First-principles data

hybrid DFT (HSE06) predicts that trigonal CaInVF6 (space group P312) (uniaxially strained by +2% along [0001], zero transverse strain) has an average nearest-neighbor distance of 2.090 Å, a smallest first-neighbour distance of vanadium of 1.955 Å and a maximum first-shell bond length around vanadium of 1.955 Å.
DFT (r2SCAN) gives orthorhombic-II HfO2 (under biaxial strain of +3% in the (001) plane, other dimensions fixed) an average nearest-neighbor distance of 2.125 Å, a smallest first-neighbour distance of hafnium of 2.111 Å and a maximum first-shell bond length around hafnium of 2.647 Å.
DFT (PBEsol) gives cubic UNi4In (space group F-43m) (uniaxially strained by +1.5% along [110], zero transverse strain) an average nearest-neighbor distance of 2.579 Å, a smallest first-neighbour distance of uranium of 2.859 Å and a maximum first-shell bond length around uranium of 3.016 Å.
DFT (r2SCAN) predicts that rhombohedral SrMgNi4Sn2 (space group R-3m) (at the lattice parameters of SrMgPd4Sn2) (remark: doubtful: a control may not isolate what it is meant to, or may not be quite as described) has an average nearest-neighbor distance of 2.587 Å and a mean distance between the Ni site and its first-shell neighbors of 2.954 Å.
DFT (PBEsol) predicts that tetragonal Zn4O3Se (space group I-42m) (at the lattice parameters of Zn4O3S) has an average nearest-neighbor distance of 2.016 Å and an average Se-site bond length (4 nearest neighbors) of 2.336 Å.
DFT (r2SCAN) gives rhombohedral Sc2AlCo3 (space group R-3m) (at the lattice parameters of Sc2FeCo3) an average nearest-neighbor distance of 2.563 Å and an average Al-site bond length (6 nearest neighbors) of 2.421 Å.
DFT (r2SCAN) predicts that VNb5Sn2 (space group P-4m2) (+1.6% biaxial strain in the (100) plane) (remark: doubtful: the cells may differ in a second way, such as a distortion that only some of them made, so their differences needn't come from the stated change) has an average nearest-neighbor distance of 2.659 Å, a smallest first-neighbour distance of tin of 2.915 Å, a maximum first-shell bond length around tin of 2.990 Å and an out-of-plane strain ε_⊥ for the (100) orientation of -1.516 %.
DFT (PBEsol) gives tetragonal Na2H4ScO4Cl (space group P4/nmm) (at the lattice parameters of Na2H4AlO4Cl) an average nearest-neighbor distance of 1.387 Å and an average Sc-site bond length (4 nearest neighbors) of 1.966 Å.
hybrid DFT (HSE06) predicts that AgGaS2 (space group R-3m) (+0.75% shear strain between [11-20] and [1-100]) has an average nearest-neighbor distance of 2.383 Å, a smallest first-neighbour distance of sulfur of 2.362 Å and a maximum first-shell bond length around sulfur of 2.458 Å.
hybrid DFT (HSE06) gives hexagonal AuCoO2 (space group P63/mmc) (uniaxially strained by -2.25% along [0001], zero transverse strain) an average nearest-neighbor distance of 1.936 Å.
DFT (r2SCAN) predicts that tetragonal Ru8Ga (space group I4/mmm) (at the lattice parameters of Cu8Ga) has an average nearest-neighbor distance of 2.509 Å and an average Ru-site bond length (12 nearest neighbors) of 2.550 Å.
r2SCAN+D3(BJ) predicts that trigonal V3TaS2Se4Te2 (space group P3m1) (at the lattice parameters of W3TaS2Se4Te2) has an average nearest-neighbor distance of 2.503 Å and an average V-site bond length (6 nearest neighbors) of 2.517 Å.